Calculated properties

| compound | space group | case | method | remark | result |
|---|---|---|---|---|---|
| tungsten semicarbide (W<sub>2</sub>C) | P-31m, no. 162 | interstitial hydrogen atom (H<sub>i</sub>), alternative low-energy configuration, H coordinated to 6 W and 2 C, 2.10 Å from the closest W site of the defect-free lattice | RPBE on rescaled r2SCAN geometries | not checked against measurements | relative energy (above r2SCAN's most stable site, which has H next to 6 W and 2 C; without zero-point energy) 0.06 eV |
| nickel at the Σ5 (310)[001] symmetric tilt grain boundary in fcc silver | - | solute coverage of one atom per 1.07 nm² | r2SCAN meta-GGA | not checked against measurements | free-surface segregation energy from a substitutional site in bulk Ag (negative if bound) (solute at its most stable site on either fracture surface) -0.05 eV |